Relaxed structures from a DFT study of these cases:
- GaCl3 adsorbed on a full inhibitor layer of aniline (bound by aniline + OH* → C6H6N* + H2O; 4.2 per nm²) on amorphous HfO2 with 6.7 OH per nm²
- the reaction [C6H6N]* + GaCl3 → Cl* + [C6H6N]GaCl2 at a full inhibitor layer of aniline (bound by aniline + OH* → C6H6N* + H2O; 4.2 per nm²) on amorphous HfO2 with 6.7 OH per nm²
- the reaction GaCl3 → GaCl2* + Cl* at a full inhibitor layer of aniline (bound by aniline + OH* → C6H6N* + H2O; 4.2 per nm²) on amorphous HfO2 with 6.7 OH per nm²
- the reaction O-H* + GaCl3 → O-GaCl2* + HCl at a full inhibitor layer of aniline (bound by aniline + OH* → C6H6N* + H2O; 4.2 per nm²) on amorphous HfO2 with 6.7 OH per nm²
- GaCl3 adsorbed on a full inhibitor layer of aniline (bound by aniline + OH* → C6H6N* + H2O; 4.2 per nm²), less one molecule per cell, on amorphous HfO2 with 6.7 OH per nm²
- the reaction GaCl3 → GaCl2* + Cl* at a full inhibitor layer of aniline (bound by aniline + OH* → C6H6N* + H2O; 4.2 per nm²), less one molecule per cell, on amorphous HfO2 with 6.7 OH per nm²
- the reaction O-H* + GaCl3 → O-GaCl2* + HCl at a full inhibitor layer of aniline (bound by aniline + OH* → C6H6N* + H2O; 4.2 per nm²), less one molecule per cell, on amorphous HfO2 with 6.7 OH per nm²
- the reaction [C6H6N]* + GaCl3 → Cl* + [C6H6N]GaCl2 at a full inhibitor layer of aniline (bound by aniline + OH* → C6H6N* + H2O; 4.2 per nm²), less one molecule per cell, on amorphous HfO2 with 6.7 OH per nm²

They can include metastable forms and reference structures, such as a clean host or a free molecule. Learned potentials proposed many of the starting structures, and made any amorphous part.

A slab (C24Cl3GaH34Hf28N4O59), relaxed in r2SCAN+rVV10 with the first 49 atoms held:
153
Lattice="11.0452 0 0 -0.3012 10.8186 0 0 0 30" pbc="T T F"
H 3.936 6.808 6
O 4.147 7.473 6.655
H 0.503 1.544 7.021
H 2.618 3.776 7.005
O 1.034 0.885 7.479
O 1.971 3.436 7.627
H 6.892 8.544 7.691
O 1.544 9.102 7.87
O 9.528 8.735 8.066
Hf 3.057 7.979 8.209
H 4.377 10.627 8.22
O 2.018 6.307 8.3
O 4.565 9.685 8.312
O 6.901 8.257 8.61
Hf -0.088 9.996 8.559
O 10.165 4.413 8.75
Hf 2.333 1.742 8.914
O 4.261 1.958 8.916
Hf 1.026 4.792 8.981
H 6.879 6.044 8.958
O 9.872 0.572 9.287
O 6.962 5.309 9.578
O 7.571 2.533 9.751
Hf 8.725 8.243 9.782
O 1.72 0.124 9.932
Hf 5.617 9.168 10.042
O 1.548 3.061 10.13
Hf 8.717 4.309 10.109
O 3.958 7.954 10.117
Hf 5.618 2.347 10.356
O 9.403 6.454 10.389
O 10.53 9.066 10.431
O 5.564 0.263 10.567
Hf 8.797 1.012 10.78
O 7.66 9.826 10.836
O 0.983 5.385 10.872
O 5.046 4.194 10.951
O 6.887 7.56 10.973
O 9.74 2.813 11.216
Hf 6.206 5.764 11.69
O 1.466 8.172 11.661
Hf 0.733 10.249 11.7
Hf -0.152 6.857 11.828
Hf 0.517 3.438 11.92
O 7.726 4.499 11.956
O 4.279 2.079 12.061
O 6.846 1.814 12.203
Hf 3.387 7.977 12.179
O 5.192 9.052 12.168
O 9.97 0.183 12.256
O 1.001 1.487 12.348
O 4.169 6.119 12.339
O 2.794 10.18 12.544
Hf 5.162 0.297 12.638
O 10.26 5.035 12.567
Hf 4.041 3.977 12.791
O 9.403 8.099 12.801
Hf 7.371 8.689 12.768
O 2.087 3.956 13.157
O 6.726 6.886 13.474
O 6.691 10.458 13.526
Hf 7.461 3.135 13.59
O 5.785 4.305 13.618
O 0.436 9.906 13.72
O 0.41 6.818 13.904
Hf 10.782 1.072 13.983
O 8.86 1.744 14.248
O -0.033 3.168 14.183
O 3.025 8.132 14.257
O 4.434 0.123 14.531
Hf 10.187 5.109 14.538
O 8.262 4.69 14.811
Hf 10.137 8.612 14.755
Hf 2.238 10.106 14.753
O 7.916 8.74 14.884
O 6.544 1.917 15.036
O 3.89 2.849 15.047
H 5.708 4.915 15.005
O 1.615 1.212 15.069
Hf 1.908 3.291 15.126
O 3.137 5.252 15.109
Hf 7.923 0.16 15.176
O 9.621 10.532 15.344
Hf 7.455 6.643 15.391
Hf 1.908 6.867 15.353
O 9.472 6.801 15.54
O 0.937 8.635 15.846
O 0.649 5.09 15.904
O 5.805 5.349 15.922
Hf 4.92 1.405 16.018
O 6.58 0.125 16.751
H 3.953 9.716 16.791
N 3.259 10.468 16.807
Hf 4.084 4.806 16.936
O 2.295 3.661 17.204
O 2.784 6.541 17.245
Cl 10.311 2.667 17.336
N 7.019 7.363 17.317
H 9.575 8.148 17.35
H 1.687 1.312 17.639
Ga 0.643 4.356 17.647
H 6.361 10.392 17.553
H 7.336 3.332 17.692
H 6.12 7.071 17.701
N 4.731 2.722 17.787
C 8.912 8.753 17.957
H 2.701 7.021 18.078
C 7.567 8.363 18.09
C 2.668 10.475 18.089
H 3.81 2.497 18.171
C 2.025 0.635 18.411
H 10.475 10.084 18.53
C 6.985 3.055 18.684
H 5.938 5.314 18.659
N 4.945 5.551 18.684
C 9.435 9.818 18.674
H 3.757 8.78 18.847
C 5.655 2.673 18.867
C 6.797 9.059 19.051
C 3.034 9.557 19.08
Cl 0.005 5.678 19.172
H 5.782 8.731 19.245
H 8.864 3.453 19.624
C 8.647 10.524 19.581
C 1.511 0.727 19.698
C 7.843 3.124 19.775
H 2.529 5.552 19.788
C 7.327 10.118 19.778
H 0.78 1.499 19.919
C 4.631 5.976 19.967
H 9.35 0.55 20.126
C 5.218 2.307 20.143
H 4.186 1.997 20.285
C 3.308 5.945 20.428
C 2.509 9.645 20.363
H 6.663 6.44 20.527
H 6.701 10.636 20.494
C 1.602 10.649 20.685
C 5.627 6.421 20.853
H 9.185 8.693 20.861
C 7.399 2.789 21.049
H 2.818 8.922 21.109
C 6.085 2.368 21.224
C 2.988 6.354 21.715
Cl 9.345 7.713 21.692
H 1.196 10.718 21.687
H 8.068 2.863 21.897
H 1.953 6.314 22.038
C 5.301 6.824 22.139
H 5.725 2.101 22.21
C 3.98 6.8 22.581
H 6.092 7.16 22.8
H 3.731 7.114 23.587

A slab (C24Cl2GaH33Hf28N4O59), relaxed in r2SCAN+rVV10 with the first 49 atoms held:
151
Lattice="11.0452 0 0 -0.3012 10.8186 0 0 0 30" pbc="T T F"
H 3.936 6.808 6
O 4.147 7.473 6.655
H 0.503 1.544 7.021
H 2.618 3.776 7.005
O 1.034 0.885 7.479
O 1.971 3.436 7.627
H 6.892 8.544 7.691
O 1.544 9.102 7.87
O 9.528 8.735 8.066
Hf 3.057 7.979 8.209
H 4.377 10.627 8.22
O 2.018 6.307 8.3
O 4.565 9.685 8.312
O 6.901 8.257 8.61
Hf -0.088 9.996 8.559
O 10.165 4.413 8.75
Hf 2.333 1.742 8.914
O 4.261 1.958 8.916
Hf 1.026 4.792 8.981
H 6.879 6.044 8.958
O 9.872 0.572 9.287
O 6.962 5.309 9.578
O 7.571 2.533 9.751
Hf 8.725 8.243 9.782
O 1.72 0.124 9.932
Hf 5.617 9.168 10.042
O 1.548 3.061 10.13
Hf 8.717 4.309 10.109
O 3.958 7.954 10.117
Hf 5.618 2.347 10.356
O 9.403 6.454 10.389
O 10.53 9.066 10.431
O 5.564 0.263 10.567
Hf 8.797 1.012 10.78
O 7.66 9.826 10.836
O 0.983 5.385 10.872
O 5.046 4.194 10.951
O 6.887 7.56 10.973
O 9.74 2.813 11.216
Hf 6.206 5.764 11.69
O 1.466 8.172 11.661
Hf 0.733 10.249 11.7
Hf -0.152 6.857 11.828
Hf 0.517 3.438 11.92
O 7.726 4.499 11.956
O 4.279 2.079 12.061
O 6.846 1.814 12.203
Hf 3.387 7.977 12.179
O 5.192 9.052 12.168
O 9.968 0.181 12.256
O 0.999 1.485 12.347
O 4.166 6.117 12.337
O 2.795 10.178 12.544
Hf 5.164 0.298 12.639
O 10.261 5.033 12.566
Hf 4.039 3.982 12.784
O 9.403 8.097 12.8
Hf 7.371 8.689 12.768
O 2.089 3.939 13.159
O 6.723 6.886 13.472
O 6.688 10.457 13.531
Hf 7.46 3.131 13.593
O 5.78 4.298 13.618
O 0.436 9.905 13.72
O 0.411 6.816 13.903
Hf 10.781 1.07 13.982
O 8.859 1.739 14.248
O -0.036 3.166 14.187
O 3.027 8.132 14.257
O 4.427 0.141 14.53
Hf 10.185 5.108 14.537
O 8.262 4.686 14.809
Hf 10.137 8.61 14.756
Hf 2.238 10.107 14.751
O 7.918 8.74 14.881
O 6.545 1.915 15.043
H 5.71 4.909 15
O 1.615 1.211 15.069
O 3.892 2.861 15.101
Hf 1.905 3.288 15.132
O 3.132 5.248 15.099
Hf 7.925 0.155 15.181
O 9.624 10.531 15.343
Hf 7.453 6.644 15.391
Hf 1.908 6.867 15.352
O 9.47 6.799 15.537
O 0.939 8.633 15.845
O 0.645 5.089 15.905
O 5.804 5.343 15.917
Hf 4.928 1.396 16.036
O 6.584 0.118 16.758
H 3.96 9.7 16.779
N 3.265 10.452 16.804
Hf 4.082 4.784 16.92
O 2.283 3.661 17.214
O 2.79 6.527 17.239
N 7.012 7.365 17.308
H 9.566 8.172 17.338
Cl 10.301 2.673 17.362
Ga 0.633 4.362 17.648
H 6.371 10.38 17.559
H 1.695 1.289 17.66
H 7.331 3.302 17.728
H 6.114 7.072 17.69
N 4.724 2.708 17.805
C 8.9 8.767 17.951
H 2.716 7.009 18.071
C 7.56 8.367 18.087
C 2.682 10.449 18.089
H 3.798 2.488 18.18
C 2.039 0.605 18.424
H 10.453 10.106 18.526
H 5.957 5.336 18.633
C 6.971 3.031 18.718
N 4.958 5.54 18.665
C 9.416 9.831 18.674
H 3.779 8.75 18.824
C 5.636 2.661 18.893
C 6.788 9.05 19.052
C 3.057 9.524 19.069
Cl -0.001 5.706 19.161
H 5.775 8.717 19.244
C 8.627 10.526 19.584
C 1.536 0.687 19.716
H 8.85 3.404 19.666
H 2.533 5.469 19.744
C 7.824 3.091 19.814
C 7.315 10.109 19.784
H 0.804 1.454 19.948
C 4.626 5.923 19.953
H 9.327 0.549 20.135
C 5.188 2.303 20.168
H 4.153 2.002 20.304
C 3.299 5.858 20.403
C 2.545 9.603 20.358
H 6.639 6.413 20.541
H 6.684 10.621 20.503
C 1.639 10.604 20.694
C 5.603 6.367 20.862
C 7.369 2.763 21.085
H 2.863 8.876 21.097
C 6.05 2.357 21.253
C 2.958 6.231 21.694
H 1.242 10.668 21.699
H 8.036 2.825 21.936
H 1.921 6.162 22.006
H 5.681 2.094 22.238
C 5.256 6.733 22.152
C 3.932 6.676 22.582
H 6.031 7.068 22.832
H 3.668 6.961 23.592

A slab (C24H34Hf28N4O59), relaxed in r2SCAN+rVV10 with the first 49 atoms held:
149
Lattice="11.0452 0 0 -0.3012 10.8186 0 0 0 30" pbc="T T F"
H 3.936 6.808 6
O 4.147 7.473 6.655
H 0.503 1.544 7.021
H 2.618 3.776 7.005
O 1.034 0.885 7.479
O 1.971 3.436 7.627
H 6.892 8.544 7.691
O 1.544 9.102 7.87
O 9.528 8.735 8.066
Hf 3.057 7.979 8.209
H 4.377 10.627 8.22
O 2.018 6.307 8.3
O 4.565 9.685 8.312
O 6.901 8.257 8.61
Hf -0.088 9.996 8.559
O 10.165 4.413 8.75
Hf 2.333 1.742 8.914
O 4.261 1.958 8.916
Hf 1.026 4.792 8.981
H 6.879 6.044 8.958
O 9.872 0.572 9.287
O 6.962 5.309 9.578
O 7.571 2.533 9.751
Hf 8.725 8.243 9.782
O 1.72 0.124 9.932
Hf 5.617 9.168 10.042
O 1.548 3.061 10.13
Hf 8.717 4.309 10.109
O 3.958 7.954 10.117
Hf 5.618 2.347 10.356
O 9.403 6.454 10.389
O 10.53 9.066 10.431
O 5.564 0.263 10.567
Hf 8.797 1.012 10.78
O 7.66 9.826 10.836
O 0.983 5.385 10.872
O 5.046 4.194 10.951
O 6.887 7.56 10.973
O 9.74 2.813 11.216
Hf 6.206 5.764 11.69
O 1.466 8.172 11.661
Hf 0.733 10.249 11.7
Hf -0.152 6.857 11.828
Hf 0.517 3.438 11.92
O 7.726 4.499 11.956
O 4.279 2.079 12.061
O 6.846 1.814 12.203
Hf 3.387 7.977 12.179
O 5.192 9.052 12.168
O 9.965 0.186 12.264
O 1 1.493 12.352
O 4.177 6.126 12.353
Hf 5.155 0.297 12.646
O 10.283 5.037 12.592
O 2.79 10.193 12.555
Hf 4.044 3.953 12.818
O 9.397 8.11 12.803
Hf 7.373 8.69 12.761
O 2.07 4.026 13.146
O 6.749 6.887 13.479
O 6.701 10.46 13.512
Hf 7.481 3.155 13.567
O 5.809 4.338 13.613
O 0.437 9.911 13.73
O 0.386 6.869 13.907
Hf 10.778 1.071 13.987
O -0.049 3.155 14.209
O 2.987 8.11 14.242
O 8.852 1.756 14.301
O 4.46 0.041 14.565
Hf 10.244 5.149 14.576
O 3.873 2.815 14.79
O 8.293 4.707 14.819
Hf 10.142 8.617 14.752
Hf 2.231 10.091 14.773
O 7.919 8.746 14.896
O 6.494 1.91 14.953
H 5.717 4.953 14.987
O 1.581 1.225 15.076
Hf 1.874 3.356 15.098
Hf 7.896 0.16 15.174
O 3.184 5.211 15.175
Hf 7.48 6.66 15.389
Hf 1.898 6.826 15.368
O 9.614 10.539 15.375
O 9.494 6.828 15.6
O 0.754 5.035 15.829
Hf 4.85 1.504 15.918
O 5.828 5.391 15.909
O 0.948 8.623 15.865
H 7.61 3.482 16.617
O 6.523 0.166 16.721
N 3.12 10.676 16.854
Hf 4.15 4.901 16.964
O 2.62 3.417 17.116
O 3.05 6.75 17.132
H 3.868 10.008 17.051
H 0.91 0.698 17.249
N 6.932 7.355 17.315
H 9.452 8.201 17.498
H 6.29 10.417 17.51
N 5.207 2.922 17.661
C 7.622 3.354 17.688
H 6.028 7.042 17.655
H 2.213 3.001 17.886
H 9.702 3.828 17.855
H 2.977 7.239 17.962
C 2.842 0.254 18.076
C 1.529 0.744 18.135
C 7.403 8.356 18.132
C 8.751 8.759 18.106
H 4.512 2.647 18.357
C 6.436 3.034 18.357
C 8.799 3.554 18.395
C 9.21 9.786 18.915
H 10.259 10.05 18.871
N 4.507 5.411 18.971
C 6.552 9.03 19.037
H 5.519 8.703 19.12
H 4.306 10.684 19.244
C 3.597 0.261 19.261
C 1.029 1.291 19.314
H 0.011 1.667 19.326
H 5.386 4.979 19.257
H 2.019 6.32 19.417
C 6.476 2.895 19.752
C 8.828 3.437 19.782
C 8.355 10.454 19.788
C 7.026 10.052 19.852
C 4.11 6.294 19.963
C 2.781 6.752 20.058
H 5.563 2.645 20.285
H 9.744 3.618 20.332
H 9.019 0.444 20.409
C 3.083 0.787 20.438
C 1.802 1.328 20.471
C 7.659 3.097 20.452
H 6.344 10.542 20.54
H 6.055 6.417 20.871
C 5.028 6.766 20.919
C 2.418 7.697 21.012
H 1.391 8.043 21.048
H 3.694 0.776 21.334
H 1.406 1.754 21.384
H 7.662 2.996 21.532
C 4.651 7.688 21.88
C 3.348 8.18 21.923
H 5.388 8.039 22.593
H 3.06 8.912 22.666

A slab (C24Cl3GaH34Hf28N4O59), relaxed in r2SCAN+rVV10 with the first 49 atoms held:
153
Lattice="11.0452 0 0 -0.3012 10.8186 0 0 0 30" pbc="T T F"
H 3.936 6.808 6
O 4.147 7.473 6.655
H 0.503 1.544 7.021
H 2.618 3.776 7.005
O 1.034 0.885 7.479
O 1.971 3.436 7.627
H 6.892 8.544 7.691
O 1.544 9.102 7.87
O 9.528 8.735 8.066
Hf 3.057 7.979 8.209
H 4.377 10.627 8.22
O 2.018 6.307 8.3
O 4.565 9.685 8.312
O 6.901 8.257 8.61
Hf -0.088 9.996 8.559
O 10.165 4.413 8.75
Hf 2.333 1.742 8.914
O 4.261 1.958 8.916
Hf 1.026 4.792 8.981
H 6.879 6.044 8.958
O 9.872 0.572 9.287
O 6.962 5.309 9.578
O 7.571 2.533 9.751
Hf 8.725 8.243 9.782
O 1.72 0.124 9.932
Hf 5.617 9.168 10.042
O 1.548 3.061 10.13
Hf 8.717 4.309 10.109
O 3.958 7.954 10.117
Hf 5.618 2.347 10.356
O 9.403 6.454 10.389
O 10.53 9.066 10.431
O 5.564 0.263 10.567
Hf 8.797 1.012 10.78
O 7.66 9.826 10.836
O 0.983 5.385 10.872
O 5.046 4.194 10.951
O 6.887 7.56 10.973
O 9.74 2.813 11.216
Hf 6.206 5.764 11.69
O 1.466 8.172 11.661
Hf 0.733 10.249 11.7
Hf -0.152 6.857 11.828
Hf 0.517 3.438 11.92
O 7.726 4.499 11.956
O 4.279 2.079 12.061
O 6.846 1.814 12.203
Hf 3.387 7.977 12.179
O 5.192 9.052 12.168
O 9.993 0.177 12.243
O 1.017 1.5 12.35
O 4.174 6.128 12.358
Hf 5.16 0.295 12.645
O 10.27 5.04 12.597
O 2.802 10.182 12.566
Hf 4.036 3.936 12.784
O 9.409 8.096 12.789
Hf 7.375 8.71 12.758
O 2.08 4.12 13.163
O 6.729 6.914 13.47
O 6.679 10.473 13.536
Hf 7.451 3.173 13.584
O 5.767 4.35 13.621
O 0.436 9.893 13.72
O 0.41 6.816 13.939
Hf 10.776 1.067 13.982
O 8.842 1.745 14.191
O -0.007 3.164 14.173
O 2.989 8.077 14.243
O 4.458 0.104 14.566
Hf 10.193 5.115 14.586
Hf 10.134 8.616 14.743
O 3.832 2.775 14.757
O 8.254 4.734 14.784
O 7.951 8.78 14.842
Hf 2.244 10.108 14.755
O 1.609 1.168 15.023
O 6.523 1.985 15.034
Hf 1.905 3.283 15.088
H 5.636 4.971 15.092
Hf 7.912 0.205 15.178
Hf 7.465 6.704 15.369
Hf 1.9 6.888 15.41
O 9.616 10.548 15.364
O 3.032 5.111 15.586
O 9.469 6.834 15.57
O 0.93 8.621 15.874
Hf 4.86 1.52 15.955
O 0.611 5.077 16.016
O 5.792 5.452 15.968
O 6.52 0.203 16.725
N 3.136 10.592 16.822
H 3.931 9.962 16.957
Cl 9.797 2.687 17.098
O 1.648 2.95 17.144
O 3.202 7.137 17.089
H 0.804 0.215 17.205
N 6.876 7.588 17.162
Hf 4.213 5.234 17.252
H 1.425 2.041 17.422
H 5.912 7.401 17.419
H 6.315 10.474 17.532
H 7.156 2.984 17.643
N 4.48 2.996 17.658
Ga 0.323 4.275 17.724
H 9.472 7.974 17.726
H 3.063 7.735 17.83
H 3.521 2.808 17.966
C 1.403 0.247 18.109
C 7.403 8.42 18.123
C 2.468 10.746 18.06
C 8.784 8.557 18.326
C 6.725 2.865 18.633
C 5.342 2.839 18.8
H 6.138 5.505 18.816
Cl 9.98 5.468 18.904
N 5.201 5.902 18.936
H 5.476 8.957 18.893
Cl 2.184 4.998 18.992
C 6.544 9.126 18.991
C 0.803 0.598 19.315
H 10.806 0.892 19.308
H 4.222 10.435 19.269
C 3.163 10.666 19.273
C 9.262 9.299 19.393
H 8.633 2.801 19.587
H 10.328 9.309 19.574
C 7.562 2.768 19.739
H 3.163 7.301 19.983
C 7.035 9.907 20.028
C 4.808 2.726 20.086
H 3.734 2.743 20.22
C 5.173 6.532 20.17
C 8.405 9.994 20.241
C 2.839 0.133 20.479
C 1.513 0.544 20.508
C 4.052 7.258 20.6
H 7.167 5.921 20.696
H 6.343 10.424 20.684
C 7.031 2.653 21.016
C 6.29 6.474 21.02
H 8.796 10.577 21.066
C 5.65 2.635 21.183
H 3.417 0.077 21.394
H 1.037 0.808 21.445
C 4.059 7.903 21.829
H 7.686 2.594 21.877
H 3.175 8.446 22.14
H 5.221 2.569 22.177
C 6.289 7.125 22.241
C 5.174 7.847 22.658
H 7.17 7.073 22.87
H 5.173 8.353 23.615

A slab (C24Cl3GaH34Hf28N4O59), relaxed in r2SCAN+rVV10 with the first 49 atoms held:
153
Lattice="11.0452 0 0 -0.3012 10.8186 0 0 0 30" pbc="T T F"
H 3.936 6.808 6
O 4.147 7.473 6.655
H 0.503 1.544 7.021
H 2.618 3.776 7.005
O 1.034 0.885 7.479
O 1.971 3.436 7.627
H 6.892 8.544 7.691
O 1.544 9.102 7.87
O 9.528 8.735 8.066
Hf 3.057 7.979 8.209
H 4.377 10.627 8.22
O 2.018 6.307 8.3
O 4.565 9.685 8.312
O 6.901 8.257 8.61
Hf -0.088 9.996 8.559
O 10.165 4.413 8.75
Hf 2.333 1.742 8.914
O 4.261 1.958 8.916
Hf 1.026 4.792 8.981
H 6.879 6.044 8.958
O 9.872 0.572 9.287
O 6.962 5.309 9.578
O 7.571 2.533 9.751
Hf 8.725 8.243 9.782
O 1.72 0.124 9.932
Hf 5.617 9.168 10.042
O 1.548 3.061 10.13
Hf 8.717 4.309 10.109
O 3.958 7.954 10.117
Hf 5.618 2.347 10.356
O 9.403 6.454 10.389
O 10.53 9.066 10.431
O 5.564 0.263 10.567
Hf 8.797 1.012 10.78
O 7.66 9.826 10.836
O 0.983 5.385 10.872
O 5.046 4.194 10.951
O 6.887 7.56 10.973
O 9.74 2.813 11.216
Hf 6.206 5.764 11.69
O 1.466 8.172 11.661
Hf 0.733 10.249 11.7
Hf -0.152 6.857 11.828
Hf 0.517 3.438 11.92
O 7.726 4.499 11.956
O 4.279 2.079 12.061
O 6.846 1.814 12.203
Hf 3.387 7.977 12.179
O 5.192 9.052 12.168
O 9.967 0.187 12.259
O 1.002 1.494 12.352
O 4.175 6.124 12.357
O 10.283 5.039 12.59
O 2.789 10.188 12.553
Hf 5.163 0.299 12.65
Hf 4.044 3.948 12.817
O 9.395 8.109 12.797
Hf 7.369 8.692 12.761
O 2.071 4.032 13.153
O 6.741 6.888 13.473
O 6.7 10.459 13.525
Hf 7.48 3.148 13.574
O 5.805 4.338 13.622
O 0.438 9.909 13.73
O 0.385 6.876 13.904
Hf 10.769 1.067 13.984
O -0.056 3.152 14.201
O 2.984 8.105 14.249
O 8.846 1.75 14.307
O 4.451 0.051 14.555
Hf 10.239 5.147 14.572
Hf 10.13 8.617 14.745
O 3.865 2.817 14.803
O 8.289 4.7 14.817
Hf 2.233 10.097 14.772
O 6.486 1.906 14.944
O 7.921 8.742 14.883
H 5.729 4.933 14.971
O 1.572 1.227 15.078
Hf 1.864 3.339 15.098
Hf 7.893 0.155 15.197
O 3.203 5.214 15.19
Hf 7.476 6.661 15.382
Hf 1.87 6.849 15.376
O 9.614 10.537 15.359
O 9.491 6.825 15.589
O 0.762 5.045 15.803
Hf 4.853 1.495 15.933
O 5.818 5.376 15.906
O 0.943 8.616 15.87
H 7.566 3.52 16.613
O 6.496 0.182 16.724
N 3.127 10.674 16.841
Hf 4.126 4.901 16.913
H 3.865 9.991 17.027
O 2.571 3.475 17.122
O 3.026 6.722 17.171
H 0.946 0.77 17.279
N 6.915 7.389 17.269
H 9.376 8.423 17.331
H 6.259 10.438 17.521
N 5.147 2.963 17.655
C 7.583 3.333 17.676
H 6.077 7.005 17.691
H 9.691 3.686 17.838
H 2.266 2.921 17.856
H 2.924 7.15 18.027
C 8.658 8.943 17.953
C 2.869 0.249 18.082
C 7.356 8.438 18.054
C 1.575 0.781 18.161
C 6.397 3.028 18.347
H 4.467 2.664 18.357
C 8.78 3.429 18.375
H 10.13 10.288 18.698
C 9.098 9.972 18.772
C 6.51 9.026 19.015
H 9.631 6.014 19.062
H 5.515 8.611 19.158
H 4.333 10.6 19.223
C 3.635 0.204 19.257
C 1.1 1.307 19.36
H 0.093 1.709 19.392
Cl 4.333 5.486 19.406
H 7.433 5.552 19.612
C 6.444 2.812 19.727
H 0.717 7.075 19.694
C 8.259 10.529 19.727
C 8.818 3.235 19.752
C 6.964 10.039 19.85
C 9.689 6.628 19.956
H 5.528 2.595 20.268
H 9.741 3.365 20.304
C -0.163 7.239 20.308
H 8.92 0.485 20.39
C 7.641 2.923 20.421
N 7.341 6.214 20.37
C 3.145 0.712 20.453
C 1.881 1.289 20.51
H 6.305 10.429 20.618
C 8.532 6.809 20.736
H 3.76 0.659 21.345
Ga 5.764 6.147 21.307
H 1.504 1.697 21.439
C -0.081 8.056 21.431
H 7.64 2.792 21.496
H 0.856 8.525 21.704
C 8.626 7.628 21.871
Cl 4.757 7.967 21.867
C 9.823 8.241 22.206
H 7.747 7.79 22.489
Cl 5.328 4.555 22.682
H 9.866 8.869 23.088
